Relaxed structures from a DFT study of these cases:
- (cyclopentadienyl)tris(dimethylamido)hafnium adsorbed on Ru(0001), with a quarter layer of O in hcp hollows (2×2)
- the reaction HfCp(NMe2)3 → Hf(C5H5)(NMe2)2* + NMe2* (HfCp(NMe2)3 = (cyclopentadienyl)tris(dimethylamido)hafnium) on Ru(0001), with a quarter layer of O in hcp hollows (2×2)
- the reaction HfCp(NMe2)3 → C11H22HfN3* + H* (by C-H scission, on the surface's metal atoms; HfCp(NMe2)3 = (cyclopentadienyl)tris(dimethylamido)hafnium) on Ru(0001), with a quarter layer of O in hcp hollows (2×2)
- the reaction HfCp(NMe2)3 → Hf(NMe2)3* + C5H5* (HfCp(NMe2)3 = (cyclopentadienyl)tris(dimethylamido)hafnium) on Ru(0001), with a quarter layer of O in hcp hollows (2×2)

They can include metastable forms and reference structures, such as a clean host or a free molecule. Learned potentials proposed many of the starting structures, and made any amorphous part.

A slab (C11H23HfN3O4Ru64), relaxed in r2SCAN+rVV10 with the first 32 atoms held:
106
Lattice="10.788 0 0 -5.394 9.3427 0 0 0 30" pbc="T T F"
Ru 0 1.557 6
Ru 2.697 1.557 6
Ru 5.394 1.557 6
Ru 8.091 1.557 6
Ru -1.348 3.893 6
Ru 1.348 3.893 6
Ru 4.045 3.893 6
Ru 6.743 3.893 6
Ru -2.697 6.228 6
Ru 0 6.228 6
Ru 2.697 6.228 6
Ru 5.394 6.228 6
Ru -4.045 8.564 6
Ru -1.348 8.564 6
Ru 1.348 8.564 6
Ru 4.045 8.564 6
Ru 1.348 0.779 8.126
Ru 4.045 0.779 8.126
Ru 6.743 0.779 8.126
Ru 9.44 0.779 8.126
Ru 0 3.114 8.126
Ru 2.697 3.114 8.126
Ru 5.394 3.114 8.126
Ru 8.091 3.114 8.126
Ru -1.348 5.45 8.126
Ru 1.348 5.45 8.126
Ru 4.045 5.45 8.126
Ru 6.743 5.45 8.126
Ru -2.697 7.786 8.126
Ru 0 7.786 8.126
Ru 2.697 7.786 8.126
Ru 5.394 7.786 8.126
Ru 0.003 1.558 10.231
Ru 5.387 1.551 10.225
Ru -2.701 6.236 10.22
Ru 2.696 6.232 10.215
Ru 2.678 1.532 10.27
Ru 8.077 1.526 10.263
Ru -1.329 3.918 10.256
Ru 1.332 3.906 10.261
Ru 4.063 3.907 10.283
Ru 6.711 3.909 10.271
Ru -0.002 6.2 10.263
Ru 5.385 6.199 10.281
Ru -4.026 8.605 10.272
Ru -1.376 8.59 10.26
Ru 1.376 8.584 10.276
Ru 4.026 8.584 10.274
Ru 2.675 3.09 12.281
Ru 8.096 3.109 12.272
Ru 0 3.211 12.335
Ru -2.664 7.846 12.322
Ru 0.005 7.783 12.258
Ru 5.403 7.786 12.293
Ru 3.969 0.722 12.356
Ru 6.815 0.719 12.375
Ru 9.35 0.755 12.351
Ru 5.379 3.198 12.365
Ru -1.249 5.404 12.353
Ru 1.277 5.41 12.351
Ru 4.118 5.39 12.372
Ru 6.657 5.389 12.355
Ru 2.698 7.879 12.366
Ru 1.432 0.699 12.647
O 5.385 1.553 13.507
O -2.685 6.194 13.488
O 2.695 6.235 13.501
O -0.167 1.703 13.686
H 8.778 3.314 14.109
H 6.083 7.406 14.097
N 1.41 0.027 14.72
H 4.82 8.584 14.703
C 5.859 8.264 14.816
H 7.245 2.648 14.878
H 3.158 2.856 14.925
H 1.152 4.657 14.918
H -2.324 8.03 14.9
C 8.205 3.152 15.06
H 3.433 0.396 15.196
C -2.713 8.961 15.33
H 7.982 4.177 15.397
C 2.447 3.031 15.726
C 1.403 3.986 15.727
Hf 0.238 1.752 15.821
H 5.939 7.739 15.775
N 9.053 2.438 15.978
H -2.863 8.786 16.403
H 3.355 9.273 16.426
C 2.424 2.366 16.975
C 0.74 3.915 16.972
H 4.167 7.858 17.124
C 3.994 8.938 17.245
N -0.149 0.341 17.285
H 3.108 1.595 17.291
H 7.459 2.133 17.342
C 8.461 2.586 17.301
H -0.109 4.511 17.269
H 8.341 3.648 17.569
C 1.372 2.918 17.746
H 9.081 2.111 18.061
H 3.433 9.065 18.183
H -4.568 8.119 18.32
C -4.761 9.201 18.402
H 1.597 0.359 18.472
H 1.089 2.62 18.743
H 0.102 0.006 19.357

A slab (C11H23HfN3O4Ru64), relaxed in r2SCAN+rVV10 with the first 32 atoms held:
106
Lattice="10.788 0 0 -5.394 9.3427 0 0 0 30" pbc="T T F"
Ru 0 1.557 6
Ru 2.697 1.557 6
Ru 5.394 1.557 6
Ru 8.091 1.557 6
Ru -1.348 3.893 6
Ru 1.348 3.893 6
Ru 4.045 3.893 6
Ru 6.743 3.893 6
Ru -2.697 6.228 6
Ru 0 6.228 6
Ru 2.697 6.228 6
Ru 5.394 6.228 6
Ru -4.045 8.564 6
Ru -1.348 8.564 6
Ru 1.348 8.564 6
Ru 4.045 8.564 6
Ru 1.348 0.779 8.126
Ru 4.045 0.779 8.126
Ru 6.743 0.779 8.126
Ru 9.44 0.779 8.126
Ru 0 3.114 8.126
Ru 2.697 3.114 8.126
Ru 5.394 3.114 8.126
Ru 8.091 3.114 8.126
Ru -1.348 5.45 8.126
Ru 1.348 5.45 8.126
Ru 4.045 5.45 8.126
Ru 6.743 5.45 8.126
Ru -2.697 7.786 8.126
Ru 0 7.786 8.126
Ru 2.697 7.786 8.126
Ru 5.394 7.786 8.126
Ru 0.001 1.566 10.22
Ru 5.386 1.565 10.218
Ru 1.315 3.905 10.24
Ru 4.075 3.905 10.24
Ru 2.692 6.229 10.228
Ru 2.694 1.516 10.261
Ru 8.089 1.548 10.282
Ru -1.348 3.922 10.277
Ru 6.737 3.922 10.279
Ru -2.702 6.218 10.254
Ru -0.015 6.199 10.254
Ru 5.402 6.199 10.252
Ru -4.033 8.584 10.262
Ru -1.364 8.582 10.263
Ru 1.37 8.592 10.272
Ru 4.02 8.591 10.274
Ru 2.693 3.099 12.233
Ru 0.02 3.188 12.334
Ru 5.368 3.183 12.33
Ru 8.088 3.172 12.306
Ru 1.304 5.386 12.302
Ru 4.083 5.39 12.299
Ru 0.003 7.781 12.281
Ru 5.391 7.781 12.278
Ru -2.702 7.888 12.322
Ru 2.697 7.921 12.339
Ru 1.431 0.733 12.368
Ru 3.959 0.73 12.366
Ru 6.822 0.756 12.363
Ru 9.356 0.758 12.369
Ru -1.198 5.388 12.638
Ru 6.578 5.382 12.642
O 0.008 1.56 13.514
O 5.381 1.554 13.513
O 2.696 6.286 13.454
O -2.718 6.403 13.671
H 0.729 7.293 14.344
H 6.074 7.678 14.453
H -1.007 7.7 14.623
N -0.555 5.62 14.737
H 4.407 7.051 14.686
H 3.897 4.921 14.752
H 1.516 5.127 14.827
N 5.927 5.561 14.767
H 7.01 2.212 14.928
C -0.196 7.032 14.91
C 5.453 6.939 14.989
H 5.07 3.64 15.073
H 0.422 3.773 15.129
H -1.132 2.464 15.164
C 4.846 4.691 15.247
C 0.563 4.84 15.28
H -3.017 8.246 15.298
Hf -2.701 5.198 15.42
C 7.529 2.732 15.722
C 8.929 2.877 15.847
H 0.048 7.256 15.958
H 5.516 7.214 16.05
H 4.686 4.861 16.32
H 0.656 5.046 16.355
C -2.772 8.15 16.355
H -1.883 8.771 16.535
C 6.93 3.345 16.846
N -2.528 6.768 16.758
H -3.594 8.598 16.933
C -1.602 3.589 17.047
H 5.881 3.371 17.074
H -0.631 3.842 17.44
C 7.947 3.864 17.662
C -2.015 6.813 18.118
H -1.223 7.57 18.199
H -1.587 5.866 18.431
H 7.789 4.38 18.594
H -2.795 7.097 18.84

A slab (C11H23HfN3O4Ru64), relaxed in r2SCAN+rVV10 with the first 32 atoms held:
106
Lattice="10.788 0 0 -5.394 9.3427 0 0 0 30" pbc="T T F"
Ru 0 1.557 6
Ru 2.697 1.557 6
Ru 5.394 1.557 6
Ru 8.091 1.557 6
Ru -1.348 3.893 6
Ru 1.348 3.893 6
Ru 4.045 3.893 6
Ru 6.743 3.893 6
Ru -2.697 6.228 6
Ru 0 6.228 6
Ru 2.697 6.228 6
Ru 5.394 6.228 6
Ru -4.045 8.564 6
Ru -1.348 8.564 6
Ru 1.348 8.564 6
Ru 4.045 8.564 6
Ru 1.348 0.779 8.126
Ru 4.045 0.779 8.126
Ru 6.743 0.779 8.126
Ru 9.44 0.779 8.126
Ru 0 3.114 8.126
Ru 2.697 3.114 8.126
Ru 5.394 3.114 8.126
Ru 8.091 3.114 8.126
Ru -1.348 5.45 8.126
Ru 1.348 5.45 8.126
Ru 4.045 5.45 8.126
Ru 6.743 5.45 8.126
Ru -2.697 7.786 8.126
Ru 0 7.786 8.126
Ru 2.697 7.786 8.126
Ru 5.394 7.786 8.126
Ru 0 1.553 10.234
Ru 5.386 1.555 10.223
Ru -2.698 6.239 10.225
Ru 2.695 6.229 10.213
Ru 2.677 1.519 10.279
Ru 8.084 1.525 10.263
Ru -1.333 3.916 10.258
Ru 1.326 3.901 10.266
Ru 4.066 3.912 10.28
Ru 6.713 3.911 10.271
Ru -0.001 6.194 10.267
Ru 5.393 6.202 10.279
Ru -4.03 8.596 10.283
Ru -1.384 8.576 10.261
Ru 1.372 8.58 10.264
Ru 4.026 8.581 10.267
Ru 4.02 0.723 12.328
Ru 2.7 3.112 12.292
Ru 8.092 3.112 12.256
Ru -0.024 3.201 12.34
Ru 0.004 7.777 12.255
Ru 5.391 7.798 12.294
Ru 2.684 7.867 12.35
Ru 6.833 0.728 12.363
Ru 9.337 0.739 12.362
Ru 5.408 3.214 12.363
Ru -1.269 5.411 12.365
Ru 1.261 5.396 12.359
Ru 4.13 5.401 12.36
Ru 6.669 5.407 12.37
Ru -2.683 7.87 12.353
Ru 1.475 0.754 12.626
O 5.433 1.571 13.507
O -2.7 6.234 13.511
O 2.688 6.207 13.495
O -0.147 1.615 13.632
H 4.764 7.595 14.17
H 3.341 2.691 14.254
H 4.01 0.279 14.814
N 2.014 1.044 14.759
H 1.67 3.151 14.759
H -0.856 4.119 14.784
C 2.475 2.426 14.927
H 2.491 7.973 15.035
H 7.87 2.428 15.12
C 5.074 7.893 15.227
H -4.655 8.17 15.205
H -2.65 8.441 15.163
C 3.038 0.141 15.302
C -1.067 3.539 15.673
N 4.231 8.937 15.72
H 4.987 6.949 15.783
Hf -0.013 1.252 15.886
H 2.895 2.599 15.929
C 8.631 2.665 15.856
C 2.868 8.503 15.918
H 7.606 0.009 16.095
H 3.171 0.325 16.371
H 2.794 7.809 16.769
C -0.296 3.539 16.862
H 0.589 4.134 17.036
C 8.716 2.14 17.169
N 1.079 0.608 17.546
H 8.037 1.435 17.624
H 5.797 7.958 17.606
C -0.934 2.685 17.791
H -3.261 8.145 17.945
H 1.896 2.5 18.014
C -4.256 8.606 18.076
H 2.97 1.14 18.353
C 1.915 1.464 18.357
H -0.592 2.458 18.787
H -4.461 8.605 19.158
H 1.598 1.458 19.413

A slab (C11H23HfN3O4Ru64), relaxed in r2SCAN+rVV10 with the first 32 atoms held:
106
Lattice="10.788 0 0 -5.394 9.3427 0 0 0 30" pbc="T T F"
Ru 0 1.557 6
Ru 2.697 1.557 6
Ru 5.394 1.557 6
Ru 8.091 1.557 6
Ru -1.348 3.893 6
Ru 1.348 3.893 6
Ru 4.045 3.893 6
Ru 6.743 3.893 6
Ru -2.697 6.228 6
Ru 0 6.228 6
Ru 2.697 6.228 6
Ru 5.394 6.228 6
Ru -4.045 8.564 6
Ru -1.348 8.564 6
Ru 1.348 8.564 6
Ru 4.045 8.564 6
Ru 1.348 0.779 8.126
Ru 4.045 0.779 8.126
Ru 6.743 0.779 8.126
Ru 9.44 0.779 8.126
Ru 0 3.114 8.126
Ru 2.697 3.114 8.126
Ru 5.394 3.114 8.126
Ru 8.091 3.114 8.126
Ru -1.348 5.45 8.126
Ru 1.348 5.45 8.126
Ru 4.045 5.45 8.126
Ru 6.743 5.45 8.126
Ru -2.697 7.786 8.126
Ru 0 7.786 8.126
Ru 2.697 7.786 8.126
Ru 5.394 7.786 8.126
Ru -0.008 1.558 10.219
Ru 5.396 1.564 10.207
Ru -2.705 6.229 10.218
Ru 2.689 6.23 10.224
Ru 2.681 1.55 10.262
Ru 8.093 1.54 10.263
Ru -1.328 3.908 10.275
Ru 1.343 3.896 10.293
Ru 4.047 3.895 10.269
Ru 6.726 3.908 10.262
Ru -0.003 6.228 10.293
Ru 5.393 6.201 10.27
Ru -4.029 8.578 10.269
Ru -1.366 8.56 10.263
Ru 1.349 8.569 10.269
Ru 4.02 8.581 10.27
Ru 3.958 0.733 12.29
Ru 6.788 0.764 12.341
Ru 8.084 3.115 12.272
Ru 5.402 3.165 12.342
Ru 4.132 5.411 12.346
Ru 5.384 7.783 12.266
Ru 2.704 7.884 12.346
Ru 1.402 0.739 12.351
Ru 9.336 0.733 12.356
Ru 2.747 3.095 12.419
Ru -0.015 3.205 12.359
Ru -1.281 5.398 12.359
Ru 1.26 5.403 12.36
Ru 6.648 5.389 12.357
Ru 0.003 7.846 12.42
Ru -2.707 7.857 12.351
O -0.034 1.537 13.491
O -2.735 6.216 13.493
O 2.693 6.23 13.461
O 5.264 1.487 13.651
N 3.057 2.973 14.633
N 0.057 8.173 14.635
H -4.321 8.374 14.627
H 7.066 0.237 14.749
H 5.083 3.666 14.751
H 0.938 3.001 14.901
H 3.861 4.935 14.908
H -0.981 6.327 14.908
H 2.157 7.887 14.915
H 6.681 2.287 15.096
C 4.094 3.89 15.147
H 1.742 4.554 15.107
H 0.767 6.243 15.104
C 1.369 8.613 15.15
Hf 3.949 0.724 15.174
C 1.835 3.478 15.283
C -0.115 6.862 15.285
C -3.72 8.738 15.449
H 0.802 1.379 15.818
H -2.429 7.009 15.878
C 1.526 0.637 16.092
C -2.721 8.011 16.121
C 6.537 2.218 16.171
H 4.149 3.807 16.241
H 1.322 8.709 16.243
H 1.886 3.333 16.372
H -0.208 6.979 16.375
N 5.309 1.516 16.542
H 7.415 1.711 16.597
H 6.535 3.24 16.576
C 2.435 0.686 17.168
C -2.243 8.802 17.186
H 2.544 1.51 17.856
H -1.481 8.506 17.889
C 5.31 1.538 17.999
H 6.211 1.041 18.391
H 4.449 1.057 18.444
H 5.343 2.574 18.369

A slab (C11H23HfN3O4Ru64), relaxed in r2SCAN+rVV10 with the first 32 atoms held:
106
Lattice="10.788 0 0 -5.394 9.3427 0 0 0 30" pbc="T T F"
Ru 0 1.557 6
Ru 2.697 1.557 6
Ru 5.394 1.557 6
Ru 8.091 1.557 6
Ru -1.348 3.893 6
Ru 1.348 3.893 6
Ru 4.045 3.893 6
Ru 6.743 3.893 6
Ru -2.697 6.228 6
Ru 0 6.228 6
Ru 2.697 6.228 6
Ru 5.394 6.228 6
Ru -4.045 8.564 6
Ru -1.348 8.564 6
Ru 1.348 8.564 6
Ru 4.045 8.564 6
Ru 1.348 0.779 8.126
Ru 4.045 0.779 8.126
Ru 6.743 0.779 8.126
Ru 9.44 0.779 8.126
Ru 0 3.114 8.126
Ru 2.697 3.114 8.126
Ru 5.394 3.114 8.126
Ru 8.091 3.114 8.126
Ru -1.348 5.45 8.126
Ru 1.348 5.45 8.126
Ru 4.045 5.45 8.126
Ru 6.743 5.45 8.126
Ru -2.697 7.786 8.126
Ru 0 7.786 8.126
Ru 2.697 7.786 8.126
Ru 5.394 7.786 8.126
Ru -0.007 1.56 10.218
Ru 5.39 1.559 10.217
Ru -2.702 6.231 10.215
Ru 2.692 6.233 10.217
Ru 2.691 1.53 10.278
Ru 8.087 1.527 10.284
Ru -1.322 3.912 10.274
Ru 1.322 3.91 10.276
Ru 4.068 3.909 10.277
Ru 6.714 3.909 10.275
Ru -0.003 6.2 10.276
Ru 5.39 6.197 10.274
Ru -4.023 8.583 10.275
Ru -1.38 8.582 10.273
Ru 1.373 8.583 10.284
Ru 4.015 8.582 10.283
Ru 2.694 3.116 12.272
Ru 8.085 3.121 12.291
Ru -0.007 7.784 12.29
Ru 5.395 7.787 12.29
Ru 1.425 0.747 12.37
Ru 3.96 0.742 12.365
Ru 6.815 0.734 12.371
Ru 9.357 0.738 12.37
Ru 0.005 3.206 12.365
Ru 5.38 3.204 12.369
Ru -1.273 5.407 12.358
Ru 1.275 5.399 12.37
Ru 4.116 5.4 12.366
Ru 6.659 5.405 12.359
Ru -2.701 7.879 12.359
Ru 2.696 7.878 12.371
O 5.386 1.549 13.518
O -0.013 1.568 13.518
O -2.702 6.23 13.513
O 2.703 6.235 13.517
H 7.74 3.12 14.237
H 0.15 7.477 14.235
H 5.587 8.098 14.221
H -1.573 3.829 15.018
H 5.409 6.492 15.047
H -1.156 8.424 15.06
H 1.808 0.4 15.223
C 8.214 3.455 15.231
H 0.832 5.335 15.219
C 5.622 7.545 15.231
C -0.347 7.717 15.245
H 5.563 3.531 15.28
H 8.283 2.501 15.778
H 4.778 8.007 15.767
H 0.471 8.221 15.784
N 7.382 4.418 15.86
N -0.787 6.517 15.862
N -3.908 7.757 15.851
C 0.317 5.623 16.148
C -3.673 9.155 16.15
C 6.081 3.87 16.189
Hf -2.71 6.232 16.545
H -0.034 4.702 16.621
H 0.901 0.25 16.74
H 5.447 4.622 16.663
H -2.742 9.285 16.709
H 1.064 6.089 16.809
H 6.159 3.005 16.867
H 7.962 3.958 18.793
C -2.787 5.037 18.8
H -0.604 5.463 18.817
H 5.847 5.612 18.77
C -1.62 5.827 18.803
C 6.885 5.907 18.777
C -3.42 7.237 18.784
C -2.012 7.191 18.792
H -1.343 8.04 18.784
H -4.027 8.129 18.763

A slab (C11H23HfN3O4Ru64), relaxed in r2SCAN+rVV10 with the first 32 atoms held:
106
Lattice="10.788 0 0 -5.394 9.3427 0 0 0 30" pbc="T T F"
Ru 0 1.557 6
Ru 2.697 1.557 6
Ru 5.394 1.557 6
Ru 8.091 1.557 6
Ru -1.348 3.893 6
Ru 1.348 3.893 6
Ru 4.045 3.893 6
Ru 6.743 3.893 6
Ru -2.697 6.228 6
Ru 0 6.228 6
Ru 2.697 6.228 6
Ru 5.394 6.228 6
Ru -4.045 8.564 6
Ru -1.348 8.564 6
Ru 1.348 8.564 6
Ru 4.045 8.564 6
Ru 1.348 0.779 8.126
Ru 4.045 0.779 8.126
Ru 6.743 0.779 8.126
Ru 9.44 0.779 8.126
Ru 0 3.114 8.126
Ru 2.697 3.114 8.126
Ru 5.394 3.114 8.126
Ru 8.091 3.114 8.126
Ru -1.348 5.45 8.126
Ru 1.348 5.45 8.126
Ru 4.045 5.45 8.126
Ru 6.743 5.45 8.126
Ru -2.697 7.786 8.126
Ru 0 7.786 8.126
Ru 2.697 7.786 8.126
Ru 5.394 7.786 8.126
Ru -0.006 1.558 10.226
Ru 5.39 1.558 10.222
Ru -2.703 6.232 10.22
Ru 2.694 6.231 10.216
Ru 2.692 1.525 10.271
Ru 8.093 1.525 10.275
Ru -1.328 3.909 10.27
Ru 1.315 3.911 10.257
Ru 4.071 3.91 10.272
Ru 6.718 3.908 10.281
Ru -0.005 6.201 10.275
Ru 5.393 6.199 10.28
Ru -4.019 8.585 10.272
Ru -1.374 8.579 10.282
Ru 1.368 8.581 10.278
Ru 4.02 8.586 10.272
Ru 2.691 3.114 12.272
Ru 8.097 3.109 12.273
Ru -0.005 7.783 12.275
Ru 5.385 7.792 12.285
Ru 1.411 0.741 12.37
Ru 3.966 0.727 12.378
Ru 6.822 0.736 12.366
Ru 9.36 0.745 12.388
Ru -0.005 3.188 12.364
Ru 5.403 3.207 12.365
Ru -1.273 5.409 12.365
Ru 1.257 5.4 12.355
Ru 4.124 5.397 12.36
Ru 6.667 5.401 12.372
Ru -2.699 7.879 12.368
Ru 2.682 7.871 12.367
O 5.407 1.558 13.503
O -2.698 6.234 13.506
O 2.686 6.195 13.493
O 0.014 1.569 13.653
H 2.906 2.892 14.091
H 4.901 7.686 14.143
H 2.451 8.391 14.715
H 8.073 3.003 14.784
H 3.322 0.51 14.903
H -0.479 4.5 14.93
H 1.809 3.922 15.128
C 2.512 3.095 15.194
C 5.153 8.094 15.2
H -4.594 8.434 15.179
C 8.726 3.112 15.646
H 3.464 3.426 15.636
N 4.237 9.097 15.588
N 1.995 1.925 15.739
C -0.891 3.896 15.727
C 2.892 8.612 15.709
H 5.097 7.17 15.796
C 3.02 0.914 15.891
Hf -0.095 1.504 16.02
H 7.639 0.009 16.177
H 3.93 1.327 16.347
H 2.843 7.672 16.278
H 2.653 0.086 16.496
C 8.522 2.499 16.905
C -0.367 3.764 17.037
H 7.707 1.845 17.171
H 0.53 4.234 17.413
N 0.54 0.549 17.76
C -1.223 2.907 17.766
H 4.538 8.318 17.839
H 1.995 2.011 18.193
C 5.233 8.851 18.483
C 1.456 1.198 18.678
H -1.094 2.6 18.792
H 5.939 8.122 18.909
H 2.198 0.486 19.069
H 4.658 9.261 19.332
H 0.929 1.612 19.556

A slab (C11H23HfN3O4Ru64), relaxed in r2SCAN+rVV10 with the first 32 atoms held:
106
Lattice="10.788 0 0 -5.394 9.3427 0 0 0 30" pbc="T T F"
Ru 0 1.557 6
Ru 2.697 1.557 6
Ru 5.394 1.557 6
Ru 8.091 1.557 6
Ru -1.348 3.893 6
Ru 1.348 3.893 6
Ru 4.045 3.893 6
Ru 6.743 3.893 6
Ru -2.697 6.228 6
Ru 0 6.228 6
Ru 2.697 6.228 6
Ru 5.394 6.228 6
Ru -4.045 8.564 6
Ru -1.348 8.564 6
Ru 1.348 8.564 6
Ru 4.045 8.564 6
Ru 1.348 0.779 8.126
Ru 4.045 0.779 8.126
Ru 6.743 0.779 8.126
Ru 9.44 0.779 8.126
Ru 0 3.114 8.126
Ru 2.697 3.114 8.126
Ru 5.394 3.114 8.126
Ru 8.091 3.114 8.126
Ru -1.348 5.45 8.126
Ru 1.348 5.45 8.126
Ru 4.045 5.45 8.126
Ru 6.743 5.45 8.126
Ru -2.697 7.786 8.126
Ru 0 7.786 8.126
Ru 2.697 7.786 8.126
Ru 5.394 7.786 8.126
Ru -0.002 1.559 10.215
Ru 5.389 1.555 10.216
Ru 4.049 3.915 10.246
Ru 6.739 3.922 10.246
Ru -2.698 6.226 10.225
Ru 2.68 6.229 10.224
Ru 5.398 6.182 10.25
Ru 2.692 1.525 10.267
Ru 8.09 1.528 10.275
Ru -1.332 3.908 10.254
Ru 1.324 3.911 10.264
Ru -0.007 6.217 10.287
Ru -4.024 8.576 10.261
Ru -1.357 8.579 10.284
Ru 1.349 8.573 10.291
Ru 4.016 8.58 10.272
Ru 2.685 3.113 12.258
Ru 8.094 3.132 12.261
Ru -0.004 3.188 12.349
Ru 5.394 3.15 12.274
Ru -2.695 7.848 12.343
Ru 5.398 7.789 12.254
Ru 2.694 7.875 12.347
Ru 1.417 0.747 12.358
Ru 3.94 0.737 12.357
Ru 6.835 0.742 12.362
Ru 9.354 0.74 12.369
Ru -1.307 5.417 12.36
Ru 1.25 5.387 12.36
Ru 4.131 5.396 12.397
Ru -0.008 7.798 12.443
Ru 6.655 5.379 12.514
O -0.004 1.558 13.518
O 5.383 1.571 13.454
O 2.652 6.211 13.464
O -2.67 6.265 13.736
N 5.302 5.483 14.132
H 5.56 7.643 14.224
H 5.197 3.439 14.704
C 5.256 6.757 14.836
H -3.073 9.008 14.782
H 0.263 3.965 14.954
C 5.149 4.434 15.143
N 0.12 7.951 15.059
H 2.194 8.354 15.111
H 4.31 0.365 15.193
H 8.409 3.578 15.184
H 4.251 6.956 15.221
H 1.778 6.648 15.287
H 6.027 0.626 15.435
Hf -1.513 6.588 15.366
C 1.468 7.652 15.547
H 4.178 4.546 15.645
C -0.189 9.275 15.628
C -0.369 4.369 15.733
H 5.989 6.762 15.651
C -3.336 8.95 15.845
C -1.763 4.154 15.865
H 5.942 4.523 15.896
H -4.433 8.978 15.907
H 2.43 0.523 16.326
N -2.795 7.755 16.481
H 1.506 7.778 16.64
H -0.321 9.195 16.717
C 0.05 5.187 16.805
C -2.201 4.845 17.016
H 1.057 5.514 16.995
H 7.573 4.887 17.383
C -1.077 5.49 17.595
C -3.306 7.732 17.839
H -4.406 7.775 17.841
H -3.007 6.844 18.387
H -2.959 8.611 18.402
H -1.072 6.102 18.483

A slab (C11H23HfN3O4Ru64), relaxed in r2SCAN+rVV10 with the first 32 atoms held:
106
Lattice="10.788 0 0 -5.394 9.3427 0 0 0 30" pbc="T T F"
Ru 0 1.557 6
Ru 2.697 1.557 6
Ru 5.394 1.557 6
Ru 8.091 1.557 6
Ru -1.348 3.893 6
Ru 1.349 3.893 6
Ru 4.046 3.893 6
Ru 6.743 3.893 6
Ru -2.697 6.229 6
Ru 0 6.229 6
Ru 2.697 6.229 6
Ru 5.394 6.229 6
Ru -4.045 8.564 6
Ru -1.348 8.564 6
Ru 1.349 8.564 6
Ru 4.046 8.564 6
Ru 1.349 0.779 8.126
Ru 4.045 0.779 8.126
Ru 6.743 0.779 8.126
Ru 9.44 0.779 8.126
Ru 0 3.114 8.126
Ru 2.697 3.114 8.126
Ru 5.394 3.114 8.126
Ru 8.091 3.114 8.126
Ru -1.348 5.45 8.126
Ru 1.349 5.45 8.126
Ru 4.046 5.45 8.126
Ru 6.743 5.45 8.126
Ru -2.697 7.786 8.126
Ru 0 7.786 8.126
Ru 2.697 7.786 8.126
Ru 5.394 7.786 8.126
Ru 8.077 1.538 10.244
Ru 0.01 1.566 10.217
Ru 5.388 1.556 10.219
Ru 1.33 3.897 10.247
Ru -2.699 6.232 10.231
Ru 2.687 6.228 10.219
Ru 2.704 1.533 10.261
Ru -1.329 3.917 10.267
Ru 4.067 3.905 10.269
Ru 6.719 3.903 10.275
Ru -0.017 6.211 10.266
Ru 5.38 6.224 10.285
Ru -4.042 8.573 10.271
Ru -1.368 8.579 10.272
Ru 1.366 8.584 10.267
Ru 4.024 8.564 10.266
Ru 1.416 0.741 12.346
Ru 9.372 0.749 12.284
Ru 2.693 3.107 12.262
Ru 8.096 3.13 12.31
Ru 1.312 5.42 12.313
Ru 6.636 5.396 12.338
Ru 0.006 7.791 12.278
Ru -2.692 7.898 12.336
Ru 3.966 0.736 12.367
Ru 6.812 0.73 12.364
Ru 0.024 3.171 12.397
Ru 5.382 3.194 12.358
Ru -1.241 5.399 12.444
Ru 4.113 5.384 12.358
Ru 5.393 7.789 12.428
Ru 2.679 7.855 12.355
O -2.765 6.262 13.412
O 5.394 1.55 13.515
O 2.679 6.209 13.513
O -0.044 1.433 13.652
H 8.332 2.421 14.401
H 0.026 3.53 14.419
C -0.916 4.11 14.401
C 8.573 3.472 14.603
N 5.511 7.814 14.761
H -3.626 9.152 14.94
Hf 9.634 0.16 14.961
H 4.057 6.315 15.138
H -3.211 7.443 15.097
H 0.637 8.276 15.13
H 5.727 5.748 15.175
C -0.891 5.254 15.274
H 2.033 7.212 15.343
C -3.966 8.191 15.333
H -0.04 5.909 15.396
C 5.069 6.583 15.433
H 1.295 2.102 15.477
C 7.881 4.234 15.552
C 1.526 8.079 15.764
N 2.395 9.234 15.827
H 6.238 1.333 15.891
H 6.885 4.013 15.912
C -2.094 5.302 15.969
H -4.049 8.279 16.424
C 7.096 0.989 16.487
N -0.268 1.144 16.523
C 0.909 1.989 16.492
H 5.102 6.719 16.524
H 7.766 1.833 16.649
H -2.366 6.048 16.702
H 1.157 7.817 16.767
H 0.691 2.991 16.892
H 1.718 1.564 17.107
H 6.717 0.669 17.468
C 10.088 0.968 17.901
H 9.226 0.304 17.961
H -0.972 1.93 18.361
H 0.106 0.536 18.513
